We ran DFT (r2SCAN) on tetragonal Ho₂Cu₂In(100) (space group #127) (top layer Ho, then Cu) and found that its vacuum work function is 3.20 eV.
We ran DFT (r2SCAN) on antiperovskite Sc₃InC(111) (space group #221) (top layer Sc₃In, then C) and found that its vacuum work function is 3.86 eV.
When the (110) surface of L12 NiPt3 (space group Pm-3m) (ending in half a plane of NiPt over 2 Pt) is calculated with DFT (r2SCAN), the vacuum work function is 5.07 eV.
We ran DFT (r2SCAN) on tetragonal YMn₄Al₈(100) (space group #139) (top layer YAl₄, then Al) and found that its vacuum work function is 4.20 eV.
We ran DFT (r2SCAN) on cubic MnCu₄Sn(111) (space group #216) (top layer a half-occupied layer of Sn, then 3 Cu) and found that its vacuum work function is 4.81 eV.
When rhombohedral Ti₃MoC₄(011̄2) (space group #166) (top layer a half-occupied layer of C, then a half-occupied layer of Ti, a half-occupied layer of C and TiMo) is calculated with DFT (r2SCAN), the vacuum work function is 4.83 eV.
We ran DFT (r2SCAN) on hexagonal TiTaGeC(101̄1) (space group #186) (top layer Ta, then C) and found that its vacuum work function is 3.98 eV.
We ran DFT (r2SCAN) on monoclinic MgVN₂(101̄) (space group #13) (top layer MgVN₂, then MgVN₂) and found that its vacuum work function is 3.28 eV.
We ran DFT (r2SCAN) on the (101) surface of Mo5B2P (space group I4/mcm) (ending in half a plane of Mo over P) and found that its vacuum work function is 4.20 eV.
When Heusler Ni₂TiGa(111) (space group #225) (top layer Ti, then Ni) is calculated with DFT (r2SCAN), the vacuum work function is 2.95 eV.
When hexagonal SnTaS₂(0001) (space group #194) (top layer Sn, then S) is calculated with DFT (r2SCAN), the vacuum work function is 3.25 eV.
When C15 NdPt₂(331) (top layer a half-occupied layer of Pt, then Nd) is calculated with DFT (r2SCAN), the vacuum work function is 3.49 eV.
When cubic HoCu₄In(111) (space group #216) (top layer In, then Cu) is calculated with DFT (r2SCAN), the vacuum work function is 4.68 eV.
When the (001) surface of LaPd2Ge2 (space group I4/mmm) (ending in Ge over 2 Pd) is calculated with DFT (r2SCAN), the vacuum work function is 4.58 eV.
We ran DFT (r2SCAN) on the (310) surface of Ca4InO5 (space group I4/m) (ending in Ca4InO5 over Ca4InO5) and found that its vacuum work function is 2.27 eV.
We ran DFT (r2SCAN) on tetragonal Ta(001) (space group #113) (top layer a half-occupied layer of Ta, then 11 Ta) and found that its vacuum work function is 3.92 eV. Experimentally, Ta (Im-3m) has a work function of 4.15 eV (single crystal, (001) face).